Simulation summary

| formula | symmetry | system | theory | remark | result | measured |
|---|---|---|---|---|---|---|
| RbCrS2O8 | P-3, No. 147 | [0001], [1-100] shear strain component = +1.2% | HSE06 | doubtful | hole effective mass (harmonic mean over directions) 5.828 mₑ | - |
| monoclinic Ba2BiTaO6 | - | under uniaxial strain of -1.5% in the [010] direction | r2SCAN | doubtful | hole effective mass (harmonic mean over directions) 0.415 mₑ | - |
| beta-Al2TiO5 | - | under uniaxial strain of -1% in the [001] direction | vdW-DF2 | - | hole effective mass (harmonic mean over directions) 1.066 mₑ | - |
| Si3CS8 | C2, No. 5 | - | PBEsol | - | hole effective mass (harmonic mean over directions) 1.206 mₑ; GH 11.22 GPa; aggregate Young's modulus Y (VRH) 29.22 GPa; Poisson's ratio νH in the Hill approximation 0.302; aggregate compressional wave velocity VP 4.403 km/s | - |
| ST12 Ge | - | +0.5% (001) biaxial strain | r2SCAN | - | hole effective mass (harmonic mean over directions) 0.307 mₑ | unstrained Ge (Fd-3m): hole mass = 0.3 m_e (298 K) |
| β-CuCNS | R3m | - | WC | - | hole effective mass (harmonic mean over directions) 0.769 mₑ | - |
| POBr3 | Aem2, No. 39 | - | r2SCAN | doubtful | hole effective mass (harmonic mean over directions) 2.140 mₑ | - |
| C10H8I2F2N2Pt | P-1, No. 2 | at a pressure of 0.5 GPa | LDA | doubtful | hole effective mass (harmonic mean over directions) 2.247 mₑ | - |
| Pb3SnTi2O9 | Pm | - | PBEsol | doubtful | hole effective mass (harmonic mean over directions) 0.567 mₑ | - |
| Ca2GeO4 | Ama2, No. 40 | constrained to the Sr2GeO4 lattice | LDA | doubtful | hole effective mass (harmonic mean over directions) 1.880 mₑ | - |
| CSe2 | Cmce, No. 64 | - | r2SCAN+rVV10 | - | hole effective mass (harmonic mean over directions) 1.053 mₑ | - |
| MgZn5S6 | C222, No. 21 | - | WC | - | hole effective mass (harmonic mean over directions) 0.396 mₑ; optical transition energy (median) 6.077 eV | - |
| NaAlSiS4 | I-4, No. 82 | - | HSE06 | doubtful | hole effective mass (harmonic mean over directions) 1.594 mₑ | - |
| Ca2SOCl2 | C2, No. 5 | - | PBEsol+D3 | - | hole effective mass (harmonic mean over directions) 1.688 mₑ | - |
| HgBe3S3Te | P3m1, No. 156 | - | PBEsol | - | hole effective mass (harmonic mean over directions) 0.335 mₑ | - |
| C4HN5 | P21/c | +1% uniaxial strain along [100] | rVV10 | - | hole effective mass (harmonic mean over directions) 5.606 mₑ | - |
| C6H4ClNO | P2_1, No. 4 | +2% (100) biaxial strain | rev-vdW-DF2 | doubtful | hole effective mass (harmonic mean over directions) 3.344 mₑ | - |
| MgGe2O5 | P-1, No. 2 | - | PBEsol | - | hole effective mass (harmonic mean over directions) 2.736 mₑ | - |
| C48H20Cl4 | P-1, No. 2 | - | OFR2 | - | hole effective mass (harmonic mean over directions) 4.802 mₑ | - |
| LiCaLuF6 | P3, No. 143 | +1.6% axial strain along [1-100] at fixed cross-section | SG4 | doubtful | hole effective mass (harmonic mean over directions) 8.893 mₑ | - |
| MgZn3STe3 | Amm2 | +1% uniaxial strain along [100] | BLYP | - | hole effective mass (harmonic mean over directions) 0.268 mₑ | - |
| BaSr2MgTe4 | Imma, No. 74 | - | PBEsol | - | hole effective mass (harmonic mean over directions) 0.301 mₑ; energy per atom referenced to the P2/m-ordered phase with 46% unlike pairs 0.042 meV per atom | - |
| NbI5 | P-1, No. 2 | at a pressure of 2 GPa | r2SCAN+D3(BJ) | - | hole effective mass (harmonic mean over directions) 0.536 mₑ | - |
| Mg2ScSbO6 | R3 | - | WC | - | hole effective mass (harmonic mean over directions) 2.605 mₑ | - |
| C6H14O5 | C2, No. 5 | at a pressure of 3 GPa | HLE16 | doubtful | hole effective mass (harmonic mean over directions) 2.791 mₑ | - |
| ordered AuAl0.5Ga0.5O2 | R-3m, No. 166 | - | r2SCAN+D3(BJ)-ATM | - | hole effective mass (harmonic mean over directions) 0.400 mₑ | - |
| W4Se5S3 | Cm | - | PBEsol | - | hole effective mass (harmonic mean over directions) 0.803 mₑ | - |
| C18H10S4 | P-1, No. 2 | - | SCC-DFTB+LJ (tight binding) | doubtful | hole effective mass (harmonic mean over directions) 7.045 mₑ | - |
| HP1-SiS2 | - | under uniaxial strain of -3.6% in the [001] direction | r2SCAN+D3(BJ) | doubtful | hole effective mass (harmonic mean over directions) 1.338 mₑ | - |
| NaLiGaSbS4 | P2/m, No. 10 | constrained to the NaLiScSbS4 lattice | PBEsol | - | hole effective mass (harmonic mean over directions) 0.543 mₑ | - |
| BaSr3O3 | Imm2, No. 44 | (001) plane strained biaxially by +1%, remaining dimensions unchanged | PBEsol | doubtful: the gap is so narrow that the bands may be inverted | hole effective mass (harmonic mean over directions) 0.449 mₑ | - |
| GaAl4N2As3 | I-4m2, No. 119 | - | PBEsol+D3(BJ) | doubtful | hole effective mass (harmonic mean over directions) 0.423 mₑ | - |